First-principles data

tetragonal TlS [I4/mcm] / r2SCAN / calculated smallest direct gap: 1.320 eV; vs expt.: TlS (α-NaFeO2 type, R-3m): optical gap 1.0 eV (normal conditions, approximate, optical absorption)